DFT results

Formula & Space group & Case & Functional & Remark & Result \\
\hline
RuIr2Si2 & P-3m1 & (10-12) surface & the study of adsorption in HSE06+D4 (starting from r²SCAN's structures) & - & energy of adsorption of hydrogen from D4-corrected HSE06 -0.82 eV \\
Zr$_4$BN$_3$ & Pm$\bar{3}$m & (100) surface plane & the study of adsorption in HSE06+D4 (starting from r²SCAN's structures) & - & energy of adsorption of hydrogen from D4-corrected HSE06 -0.48 eV \\
Sc6TeO12 & R-3 & (0001) surface & the study of adsorption in HSE06+D4 (starting from r²SCAN's structures) & - & energy of adsorption of hydrogen from D4-corrected HSE06 0.324 eV \\
Ag$_2$MgSiS$_4$ & I$\bar{4}$2m & (110) surface plane, slab: large & the study of adsorption in HSE06+D4 (starting from r²SCAN's structures) & - & energy of adsorption of hydrogen from D4-corrected HSE06 1.04 eV \\
Ag$_2$BeSiTe$_4$ & I$\bar{4}$ & (110) surface plane & the study of adsorption in HSE06+D4 (starting from r²SCAN+rVV10's structures) & at this coverage & energy of adsorption of hydrogen from D4-corrected HSE06 0.42 eV \\
Mg3Pt4Ga & R3 & (10-11) surface & the study of adsorption in HSE06+D4 (starting from r²SCAN's structures) & on one of two sides that nearly tie & energy of adsorption of hydrogen from D4-corrected HSE06 -0.60 eV; E$_{ads}$(H) − E$_{ads}$(CO) (HSE06+D4) 1.20 eV \\
ZrReSi & P$\bar{6}$2m & (10$\bar{1}$0) surface plane & the study of adsorption in HSE06+D4 (starting from r²SCAN's structures) & - & energy of adsorption of hydrogen from D4-corrected HSE06 -1.405 eV \\
HfTiAs & I4/mmm & (112) surface plane & the study of adsorption in HSE06+D4 (starting from r²SCAN's structures) & - & energy of adsorption of hydrogen from D4-corrected HSE06 -1.59 eV; energy of adsorption of nitrogen from D4-corrected HSE06 -2.91 eV; E$_{ads}$(H) − E$_{ads}$(N) (HSE06+D4) 1.32 eV \\